crystal	theory	calculated density [g/cm3]	E$_{hull}$ (compound itself excluded from the hull) [meV/atom]	cohesive energy (E$_{coh}$) [eV atom⁻¹]	density of states at the Fermi level [per eV per atom]	measured
Heusler-type Mn$_3$Si	r²SCAN	7.12	80	3.79	0.52	density = 6.6 g/cm³ (cubic)